| compound | symmetry | method | remark | formation energy from the elements [eV/atom] |
|---|---|---|---|---|
| cubic NbRuNiAl intermetallic | F-43m | r2SCAN meta-GGA | - | -0.5 |
| NbRuPtAl | I-4m2 | RPA@r²SCAN | - | -0.7 |
| Na2AlGaS3Te | P1 | DFT-LDA | - | -1.1 |
| rhombohedral AsTeY2 | R3m | DFT (PBEsol) | - | -1.5 |
| tetragonal cesium silver carbide (CsAgC2) | P4/mmm | DFT (PBEsol) | - | 0.4 |
| SnZrSSe3 | P3m1 | rVV10 | - | -0.9 |
| tetragonal La2SrIn intermetallic | P4/mmm | mBEEF | doubtful: it relaxed to a cell whose proportions differ from the given one's by over 8% | -0.2 |
| tetragonal Ba4Mg4Cu3Ag intermetallic | I4mm | rVV10 | doubtful: it includes the strain energy of another functional's geometry | -0.1 |
| monoclinic hafnium tungsten sulfide (HfW4S10) | C2/m | r²SCAN+rVV10+SOC | doubtful: it includes the strain energy of another functional's geometry | -1.0 |
| rhombohedral FePb3SeTe3 | R3m | AM05 | not the ground state; doubtful: it includes the strain energy of another functional's geometry | -0.2 |
| tetragonal TaNiRhZn intermetallic | I-4m2 | DFT (PBEsol) | - | -0.4 |
| CuF6K2Na elpasolite | - | MS1 | - | -2.4 |